Computed values

Task: estimate the SevenNet-l3i5 (machine-learned potential) result for a (1 1 0)-oriented surface of Au8Mg2Pd in C2/m (3.9 Å slab) (remark: doubtful: the cells may differ in a second way, such as a distortion that only some of them made, so their differences needn't come from the stated change).
Answer: surface energy γ 0.95 J/m²

Task: estimate the r2SCAN result for a (1 0 0)-oriented surface of RuSe4W2 in P-1 (13.1 Å slab).
Answer: surface energy γ 0.33 J/m²

Q: What does HSE12s give for the (010) surface of Au2Sn2Sb in Cmc21 (6.3 Å film) (remark: doubtful: it includes the strain energy of another functional's geometry)?
A: The surface energy γ is 0.50 J/m².

Q: What does PBEsol give for a (10-10)-oriented surface of In2Mg6Zn in P-62m (21.0 Å slab)?
A: The surface energy γ is 0.70 J/m².

Task: estimate the HSE06 result for a (1 1 0)-oriented surface of CMgN2 in I-42d (12.6 Å slab) (remark: doubtful: the cells may differ in a second way, such as a distortion that only some of them made, so their differences needn't come from the stated change).
Answer: surface energy γ 0.38 J/m²

Q: What does HSE06 give for a (0 0 1)-oriented surface of BiO4Ru in P2_1/c (11.0 Å slab) (remark: doubtful: it includes the strain energy of another functional's geometry)?
A: The surface energy γ is 0.43 J/m².

Task: estimate the HSE12 result for a (10-10)-oriented surface of Cu2Ti in P6_3/mmc (4.2 Å slab) (remark: doubtful: it includes the strain energy of another functional's geometry).
Answer: surface energy γ 1.73 J/m²

Task: estimate the SevenNet-l3i5 (machine-learned potential) result for a (1 0 0)-oriented surface of MgNiRh2 in I-4m2 (5.6 Å slab).
Answer: surface energy γ 1.64 J/m²

Task: estimate the vdW-DF3-opt1 result for the (010) surface of Au3Ag2CuIn2 in Cm (7.5 Å film) (remark: doubtful: it includes the strain energy of another functional's geometry).
Answer: surface energy γ 0.76 J/m²

Task: estimate the r2SCAN result for the (110) surface of CoGaGe in F-43m (7.9 Å film).
Answer: surface energy γ 1.33 J/m²

Task: estimate the HSE06 result for a (1 0 0)-oriented surface of FeNiPdPt in I-4m2 (3.8 Å slab) (remark: doubtful: it includes the strain energy of another functional's geometry).
Answer: surface energy γ 1.78 J/m²

Q: What does MACE-MPA-0 (machine-learned potential) give for a (1 0 0)-oriented surface of La2SbTe3 in P4/nmm (4.4 Å slab)?
A: The surface energy γ is 0.47 J/m².